Simulation summary

CoNiGeSi in #26, uniaxial [100] strain of +3% | PET-MAD-S 1.6 (machine-learned potential) | volume 12.4 Å³ per atom